Simulation summary

With r²SCAN+rVV10, we obtain for P42/mnm MoO2(100) on Fm-3m Na2S(110) (remark: this method failed a lab check: work of separation) an ideal work of separation (W$_{sep}$) of 0.69 J m-2.
With r²SCAN with HSE06 band edges, we obtain for the diamond (111)/RhGa interface (remark: this method failed its lab check) an n-type Schottky barrier height of 4.06 eV and a p-type Schottky barrier height of 1.24 eV.